Calculated properties

molybdenum pentafluoride (MoF5) (space group C2/m, monoclinic) by optB88-vdW -> spin moment of molybdenum 0.44 μ_B